Calculated properties

crystal  system  method  shortest Sn-W distance [Å]  Bader charge of the Sn solute [e]  expansion normal to the boundary, relative to the clean one [Å]
Sn at the Σ3 (112)[1-10] symmetric tilt grain boundary (coherent twin) in bcc W  substituting for W, 2.71 solute atoms per nm²  DFT (r2SCAN)  2.76  -0.06  0.05